Computed values

At the LAK on r2SCAN geometries level, a Ga atom (bonded to 5 O; to 6 O without the defect; 2.77 Å from the defect) at an O vacancy holding two H (charge +2; as one H on metal and a hydroxyl; the missing O was bonded to 1 In, 1 Ga and 2 Zn; nearest metals Ga at 1.7 Å, Zn at 2.1 Å, Zn at 2.3 Å, In at 2.8 Å and Ga at 3.5 Å) in amorphous In-Ga-Zn oxide (In:Ga:Zn = 1:3:2) (remark: such values missed their lab check; a learned potential made the glass) shows a C_Q (e²qQ/h) of ⁷¹Ga of 13.4 MHz.
At the PBE0-D3(BJ)//ωB97X-D3(BJ) level, the gas-phase reaction WCl5 + Si(OH)(OSiH3)3 → W(OH)Cl4 + SiCl(OSiH3)3 (second reactant: a molecular model of a lone silanol; surface modeled: silica) (remark: not checked against measurements; strong spin-orbit coupling is left out) shows an activation enthalpy ΔH‡ at 298 K for the doublet pathway from isolated reactants of 21.2 kJ mol⁻¹.
According to CCSD(T)//ωB97X-D3(BJ), the gas-phase dissociative electron attachment e⁻ + BiPh → Bi + Ph⁻ (remark: not checked against measurements) has a thermochemical threshold E_th(0 K) of 1.06 eV.
At the r2SCAN+rVV10 level, brookite TiO2 with 1 Al for Ti and 1 F for O in 8 formula units (most stable arrangement identified, P1 cell fully relaxed at 0 GPa) (remark: not checked against measurements; the brookite cell's phonons weren't tested) shows an average length of the bonds to titanium of 1.935 Å, an effective coordination number (ECoN) of Ti of 5.6, an average length of the bonds to aluminum of 1.889 Å and an effective coordination number (ECoN) of Al of 6.
According to r2SCAN on r2SCAN+rVV10 geometries, a Hf atom (in C7H10HfN; bonded to N and 6 C, and to 2 O of the surface) of the adsorbed product of the step O-Hf(C5H5)(NMe2)2* → O-Hf(C5H5)(NMeCH2)* + HNMe2 (earlier: HfCp(NMe2)3 binds at O-H and loses NMe2 as HNMe2) on α-cristobalite SiO₂ (101) with silanol number α_OH = 4.9 nm⁻² (single silanols) (adsorption density 0.61 nm⁻²) (remark: the product may have lower forms) has a ground-state QTAIM charge of Hf of 2.26 e, a Bader atomic charge q(Hf) in the core-hole final state, hole charge counted of 2.24 e and a ΔN_Bader of the adsorbate (core-hole state minus ground state, overestimates charge transfer) of 0.26.
According to B2GP-PLYP-D3(BJ)//ωB97X-D3(BJ), gaseous CrO2(OH)2 (name: dihydroxodioxochromium) (remark: not checked against measurements; the double hybrid and the other functionals disagree; spin-contaminated) has a vertical ionisation energy (VIE) of 13.61 eV, an adiabatic ionization energy (AIE) of 12.99 eV, an adiabatic electron affinity E_ea of 1.32 eV and a VDE (anion) of 1.83 eV.
At the r2SCAN+rVV10 level, a freestanding (111)-oriented monoclinic HfO₂ (P21/c) thin film with a thickness of 5 cation layers (surface oxygen replaced by fluorine (2 F per O), 1 O exchanged per side per 49 Å²) (remark: the same calculation in HSE06 missed its lab check; the k-mesh can miss a band edge) shows a depth of the bulk valence band maximum below the average of the two surface vacuum levels of 8.04 eV.
According to r2SCAN + Landauer transport, Co impurity at the hcp Ru (112̄2)[11̄00] symmetric tilt GB (substituted for Ru, areal solute concentration 4.23 atoms/nm²) (remark: this method missed its lab check on pure metals' clean boundaries; the functionals differ widely on the added resistance; what a magnetic solute adds depends strongly on the functional; the functionals differ on the solute's moment; may not be converged) has an added area-specific resistance vs. the undoped boundary of 0.1 fΩ m², an areal resistance of 0.492 fΩ m², an average electron reflection coefficient of 45.2 % and a ballistic Landauer conductance per unit area of 0.9199 ×10¹⁵ S/m².
At the ωB97M-V//ωB97X-D3(BJ) level, gaseous GeCl(OMe) (name: chloro(methoxo)germanium) shows a Cl(3p) character of the hole left by vertical ionisation of 34 %, a Ge(4s) character of the hole left by vertical ionisation of 29 %, a Ge(4p) character of the hole left by vertical ionisation of 23 %, an O(2p) character of the hole left by vertical ionisation of 7 % and a hole-orbital RMS radius (vertical ionisation) of 1.9 Å.
According to LAK + Landauer transport, the Si-terminated fluorite NiSi2(111) / 7 atomic planes of Ti-terminated rock-salt TiN(111) / Si-terminated fluorite NiSi2(111) junction (listed from the bottom up, matched at 7:12:7 surface cells, strained by up to 1.9%, each crystal's close-packed rows turned from the last one's by 11° then 11°, the two leads twinned) (remark: the same calculation in r2SCAN missed its lab check on sharp joins of pure metals; an idealized interface) has an areal resistance of 7.66 fΩ m², an average electron reflection coefficient of 80.2 % and a ballistic Landauer conductance per unit area of 0.1047 ×10¹⁵ S/m².
According to PBE0-D3(BJ), the gas-phase reaction WF5(OH) → WF4(OH) + F has a BDE at 298 K of 454.6 kJ mol⁻¹ and a molar reaction entropy Δ_rS_m at 298 K and 1 bar of 141 J/(mol K).
At the transition-state theory on ωB97M-V//r2SCAN+rVV10 level, the reaction N-H* + Ti(NMe2)4 → N-Ti(NMe2)3* + HNMe2 (Ti(NMe2)4 = tetrakis(dimethylamido)titanium) at a full inhibitor layer of acetic acid (bound by AcOH + NH2* → C2H3O2* + NH3; 4.3 per nm²), less one molecule per cell, on NH₂/NH-terminated amorphous Si₃N₄ (4.3 NH₂/nm², 4.3 NH/nm²) (1.16 nm² periodic slab, gas held at 10 Pa) (remark: not checked against measurements; from a constrained structure, not a true saddle; its edge-sharing tetrahedra may be unusually reactive; one patch of a glass that a learned potential made; the slab has a lower form; with estimated vibrations) shows an E_a(from adsorbed state, 250 °C) in the Arrhenius rate law of 0.94 eV, a log10 of the first-order rate constant for reaction of the adsorbed species, in s⁻¹, at 250 °C of 1.8, a log10 of the reverse rate constant in s⁻¹ at 250 °C of 8.5 and a log10 of the reaction probability at 250 °C of -8.5.
According to rev-vdW-DF2, Al₅W (101̄1) (P6₃22) (outer planes as cut: Al/W/Al/W at depths of 0.0/0.3/0.6/0.9 Å) (remark: not checked against measurements) has a vacuum work function of 4.45 eV.
At the ωB97M-V/SMD//B3LYP-D4 with no outer waters level, [SnF₅(H₂O)]⁻(aq) (octahedral structure, 2S + 1 = 1) shows a smallest Sn–F Wiberg bond index (WBI) of 0.48, a maximum Sn–F Wiberg bond index of 0.49 and a Sn–O(water) Wiberg bond order of 0.31.
At the harmonic transition-state theory on r2SCAN+rVV10//rev-vdW-DF2 level, the reaction CCO* → C2* + O* on Co(0001) (remark: the same calculation in rev-vdW-DF2 missed its lab check on barriers) shows a log10(k_f/s⁻¹) at 200 °C of -8.5, a log10(k_f/s⁻¹) at 300 °C of -4.9, a log10(k_f/s⁻¹) at 400 °C of -2.4 and a log10 of the backward rate constant in site⁻¹ s⁻¹ at 300 °C and unit coverages of -5.0.
According to HSE06 on r2SCAN geometries, an O atom (neighbours Ga at 1.81 Å (which has 4 O), Zn at 1.89 Å (3 O), Zn at 1.96 Å (4 O); 3.1 Å from the defect) at an O vacancy (charge +1; the missing O was bonded to 2 Ga and 1 Zn; nearest metals Zn at 1.9 Å, Ga at 2.1 Å, Ga at 2.3 Å, Ga at 3.5 Å and Zn at 3.8 Å) in a-Ga-Zn-O (cation ratio Ga:Zn = 2:1) (remark: not checked against measurements; a learned potential made the glass; this form is never the stable one in HSE06) has an isotropic hyperfine interaction constant of the ¹⁷O nucleus of -51.9 MHz, an oxygen-17 principal hyperfine parameter A of smallest magnitude of -42.2 MHz, a principal value of A(¹⁷O) with the second-largest magnitude of -42.4 MHz and a largest-magnitude principal component of the oxygen-17 hyperfine interaction of -71.0 MHz.
At the r2SCAN on HSE06 geometries level, magnesium substituting for tin (Mg_Sn) in rutile SnO₂ (charge 0, spin 1, about C2v symmetry, nucleus: O with 2 Sn at 2.15 to 2.18 Å and 1 Mg at 2.22 Å, with the most spin, mean of 2 alike) shows a ¹⁷O quadrupolar coupling constant C_Q of -11.8 MHz and a Voronoi spin population of the atom of 0.800 electrons.
At the r2SCAN-D4//ωB97X-D3(BJ) level, the gas-phase dissociative ionization e⁻ + Cu(acac)(CNMe) → Cu(acac) + CNMe⁺ + 2 e⁻ (CNMe: methyl isocyanide, acac: acetylacetonato) (remark: not checked against measurements) shows a thermochemical threshold E_th(0 K) of 13.26 eV.
At the binary-encounter-Bethe (BEB) theory on Hartree-Fock orbitals with an ωB97M-V threshold level, gaseous TiMe (name: methyltitanium) (remark: not checked against measurements; Hartree-Fock's electronic state may differ from DFT's) shows an electron-impact ionization rate constant (Maxwellian EEDF, T_e = 2 eV) of 1.5e-15 m³/s, an electron-impact ionization rate constant (Maxwellian EEDF, T_e = 3 eV) of 6.2e-15 m³/s, an electron-impact ionization rate constant (Maxwellian EEDF, T_e = 5 eV) of 2.4e-14 m³/s and an electron-impact ionization rate constant (Maxwellian EEDF, T_e = 10 eV) of 8.2e-14 m³/s.
At the r2SCAN meta-GGA level, an O atom (neighbours Zn at 1.91 Å (which has 4 O), Zn at 1.95 Å (3 O), Zn at 1.98 Å (4 O), In at 2.15 Å (6 O); 2.37 Å from the defect) at an O vacancy holding one H (charge -1; as H on metal; the missing O was bonded to 2 In and 2 Zn; nearest metals Zn at 1.9 Å, Zn at 2.0 Å, In at 2.2 Å, In at 2.4 Å and Zn at 3.3 Å) in a-In-Zn-O (cation ratio In:Zn = 1:2) (remark: not checked against measurements; a learned potential made the glass; it may ionize in a larger cell; metals trap two of the electrons, and in HSE06 such forms are almost never as stable as charge +1; without the cell's charged background, about 0.2 eV higher per unit of positive charge; with the core hole its sign may differ) shows an initial-state O 1s binding energy relative to the average for oxygen in the defect-free film of 0.16 eV and an initial-state ΔBE(O 1s) vs. the same atom without the defect of 0.34 eV.
At the r2SCAN + a Boltzmann size-effect model level, Cu₅Ca (P6/mmm) ((0001) surface orientation, in-plane transport direction orthogonal to [112̄0], no grain boundaries, purely diffuse surface scattering) (remark: not checked against measurements; its bulk resistivity comes from a calculation that missed its lab check) shows a ρ_film (5 nm, 295 K) of 14.6 μΩ·cm, a ρ_film (10 nm, 295 K) of 11.3 μΩ·cm and a ρ_film (20 nm, 295 K) of 9.34 μΩ·cm.
According to r2SCAN+rVV10, single Cu atom on freestanding pristine monolayer 1T-HfSe₂ (remark: this method missed its lab check; may not be converged) has a transition-state energy relative to the isolated atom, for passage through the sheet of -0.72 eV and an energy relative to bulk Cu at the transition state for passing through of 3.42 eV.
According to r2SCAN-D4//ωB97X-D3(BJ), gaseous BH2(OH2) (name: aquadihydridoboron) (remark: not checked against measurements) has a vertical detachment energy of the anion (weakly bound fragments) of 2.40 eV.
According to r2SCAN meta-GGA, S bound to the Al vacancy in AlCo (Pm3̄m) (S coordination: 8 Co + 6 Al) (remark: run without spin, though r2SCAN would give the crystal moments) has an energy quantum of the softest of the three localised sulfur vibrations with the host held fixed of 25 meV, an energy quantum of the second-highest of the three localised sulfur vibrations with the host held fixed of 25 meV and a ħω_max of the three S modes (fixed host) of 25 meV.
At the r2SCAN-D4/SMD//B3LYP-D4 with 12 explicit outer waters level, the aqueous equilibrium [Cu(CN)2(H2O)2]⁻ + CN⁻ ⇌ [Cu(CN)3]²⁻ + 2 H2O (ligand, in any protonation state: cyanide) (remark: the same calculation in ωB97M-V/SMD missed its lab check; the method's mean absolute error on like measurements is 1.9 log units) shows a log stability constant (log₁₀ K) at 25 °C of 6.9.
According to harmonic transition-state theory on rev-vdW-DF2, the elementary reaction SiH₄* → SiH₃* + H* on the Si-terminated (111) surface of C54-phase TiSi₂ at a preadsorbed Br coverage of 8.8 nm⁻² (lateral cell area: 1.36 nm²) (remark: this method missed its lab check on clean surfaces' barriers; the layer has a lower arrangement that the search missed; the barrier may be too high, as the path starts above the reactants' lowest state; the surface itself rearranges; counts from the reactant's rearranged layer; the top may be too high, as its layer is in a higher form than the reactant's; the search may have missed a lower arrangement of the layer; may include a further rebuilding of the surface; the layer is metastable) has a base-10 logarithm of the reaction probability per incident gas molecule at 300 °C, if not blocked by the layer of -11.8.
According to ωB97M-V//ωB97X-D3(BJ), Br atom elimination from FeBr(CO)₂ upon gas-phase electron capture to leave the Fe(CO)₂⁻ anion (remark: not checked against measurements; a ground state's spin is unsure; spin-contaminated) has a thermochemical threshold E_th(0 K) of 2.79 eV.
At the HSE06 hybrid DFT level, an interstitial oxygen atom (Oᵢ) in InP (neutral charge state) (remark: rough, as an atom is too loosely held to be harmonic) shows a spring constant for stretching between oxygen and the closest phosphorus atom of 31.6 eV/Å², a spring constant for stretching between oxygen and the closest indium atom of 10.8 eV/Å², a bond-stretching force constant between oxygen and its 2nd closest indium atom of 0.4 eV/Å², a bond-stretching force constant between oxygen and its 2nd closest phosphorus atom of 1.2 eV/Å² and an O–P bond-stretching force constant k (3rd closest P atom) of 1.2 eV/Å².
According to r2SCAN-D4/SMD//B3LYP-D4 with 12 explicit outer waters, the aqueous equilibrium [Ce(H2O)8]³⁺ + Br⁻ ⇌ [CeBr(H2O)8]²⁺ (remark: the same calculation in ωB97M-V/SMD missed its lab check; the method's mean absolute error on like measurements is 1.9 log units; Ce's f orbital was held fixed, which can move it by several kJ/mol) has a log stability constant (log₁₀ K) at 25 °C of -3.7.
According to PBE0-D3(BJ)//ωB97X-D3(BJ), the gas-phase ion-pair formation e⁻ + AlMe2(AsH3) → AlMe(AsH3)⁺ + CH3⁻ + e⁻ (remark: not checked against measurements) has a thermochemical threshold E_th(0 K) of 8.87 eV.
At the r2SCAN+rVV10//rev-vdW-DF2 level, the SiH₃OC(CH₃)(CHC(CH₃)(O)) adsorbate on Mo(110) (remark: the same calculation in rev-vdW-DF2 missed its lab check; a lower, chelated state may have been missed; some starts fell apart, so it may be short-lived) shows an E_ads (negative if bound) of -4.87 eV and a formation energy relative to CH₄(g), H₂O(g), SiH₄(g) and H₂(g) of 0.96 eV.
At the rev-vdW-DF2 level, Al(CH3)ClF adsorbed on Al-terminated Al3Ta(110) shows an Al–Cl bond length in the adsorbate of 2.36 Å and an Al–F bond length in the adsorbate of 1.87 Å.